First-principles data

## Sc3Hf4N8 (space group C2/m, #12)
r²SCAN results
volume per atom: 12.1 Å³ per atom

## YbCu15ZnGa15Te32 (space group P1, #1)
HSEsol results
mass per unit volume: 6.00 g/cm³
energy relative to competing phases: 25 meV per atom